Formula	Symmetry	Theory	Result
Cu3Ge4Te2I7	P3m1	a calculation of effective masses (r²SCAN on HSE06+D3's structure, without spin-orbit coupling)	mean hole effective mass mh* 0.89 m₀; electron DOS mass 1.19 m₀; electron effective mass in the lightest direction 0.46 m₀; energy separation to the next conduction band at the CBM 0.00 eV; density of states effective mass of holes mdh 1.38 m₀; hole effective mass in the lightest direction 0.59 m₀
TaNbSe2Cl2	Pmn2_1	r²SCAN, averaged at 300 K	mean hole effective mass mh* 0.72 m₀
RbMnCl3	Pm-3m	r²SCAN+U+rVV10, averaged at 300 K	mean hole effective mass mh* 2.49 m₀
Ba2ZrSnO6	P4/mmm	r²SCAN, without spin-orbit coupling, averaged at 300 K	mean hole effective mass mh* 1.99 m₀
Li2BaCaBi2	P-3m1	r²SCAN+rVV10, averaged at 300 K	mean hole effective mass mh* 0.19 m₀
bismuth triiodide	C2/m	r²SCAN+D4, averaged at 300 K	mean hole effective mass mh* 2.07 m₀
Ag3TeSe3Cl	R3m	r²SCAN+rVV10, averaged at 300 K	mean hole effective mass mh* 0.77 m₀
W2MoSe6	P-62m	r²SCAN, averaged at 300 K	mean hole effective mass mh* 1.04 m₀
NaAgSe	Pca2_1	r²SCAN, averaged at 300 K	mean hole effective mass mh* 0.80 m₀
Ga3GeS3	R-3m	r²SCAN+D4, averaged at 300 K	mean hole effective mass mh* 0.37 m₀
Ga2AsSeBr	Pmn21	r²SCAN, averaged at 300 K	mean hole effective mass mh* 0.36 m₀
InGaS2	P-1	r²SCAN+rVV10, averaged at 300 K	mean hole effective mass mh* 0.47 m₀
AgMgInBr6	P312	r²SCAN, averaged at 300 K	mean hole effective mass mh* 1.66 m₀
BaHgO2	R-3m	r²SCAN, averaged at 300 K	mean hole effective mass mh* 1.72 m₀
NiCr2Se2S2	C2/m	r²SCAN+rVV10, averaged at 300 K	mean hole effective mass mh* 0.72 m₀
RhTe6Cl3	R-3c	r²SCAN+D4, averaged at 300 K	mean hole effective mass mh* 0.66 m₀
Bi4HgS2I2	C2/m	r²SCAN+D4, averaged at 300 K	mean hole effective mass mh* 0.70 m₀
SrZn2P2	P-3m1	r²SCAN, averaged at 300 K	mean hole effective mass mh* 0.38 m₀
double perovskite Ba2ScSbO6	-	a calculation of effective masses (r²SCAN on HSE06's structure, without spin-orbit coupling)	mean hole effective mass mh* 2.00 m₀; electron DOS mass 1.22 m₀; electron effective mass in the lightest direction 0.60 m₀; effective electron mass mn* in the direction of largest mass 0.60 m₀; energy separation to the next conduction band at the CBM 1.04 eV; density of states effective mass of holes mdh 6.73 m₀
NiSe6I2	P-1	r²SCAN+rVV10, averaged at 300 K	mean hole effective mass mh* 1.70 m₀
palladium(II) oxychloride	I4_1/amd	a calculation of effective masses (r²SCAN on HSE06's structure, without spin-orbit coupling)	mean hole effective mass mh* 1.84 m₀; electron DOS mass 4.68 m₀; electron effective mass in the lightest direction 0.96 m₀; effective electron mass mn* in the direction of largest mass 2.95 m₀; energy separation to the next conduction band at the CBM 0.85 eV; density of states effective mass of holes mdh 2.92 m₀
strontium disulfide	I4/mcm	r²SCAN, averaged at 300 K	mean hole effective mass mh* 0.56 m₀
Cr4TaN5	P-6m2	r²SCAN, averaged at 300 K	mean hole effective mass mh* 0.39 m₀
KSbS2	C2/c	PBE, averaged at 300 K	mean hole effective mass mh* 1.38 m₀